F-covered AlN(0001) (3 F per 4 topmost Al), surface Al atom (bonded to 3 N, and to F of the adsorbate; 1.8 Å below the adsorbate-free surface's top heavy atom) beside intact adsorbed HF, θ = 1.00 nm⁻² | PBEsol ΔSCF on r2SCAN+rVV10 geometries (remark: its lab check passed, but had no case like this; the slab has an unscreened polarization field; partly dissociated, with a bond stretched by over 18%; the slab's own field lowers the top's lines by roughly 0.55 eV against the substrate's; its calibration, in a metal, may not carry over; a bond of the surface opens) | BE(Al 2p3/2) relative to E$_{vac}$ of the surface prior to adsorption (single-line experimental calibration) 80.27 eV
hydroxylated α-Al2O3(0001), with 5.1 terminal OH and 5.1 bridging OH per nm², surface Al atom (bonded to 4 O, and to O of the adsorbate; 1.6 Å below the adsorbate-free surface's top heavy atom) beside intact adsorbed EtOH, coverage 0.73 per nm² | PBEsol ΔSCF on r2SCAN+rVV10 geometries (remark: its calibration, in a metal, may not carry over; a bond of the surface opens) | BE(Al 2p3/2) relative to E$_{vac}$ of the surface prior to adsorption (single-line experimental calibration) 80.22 eV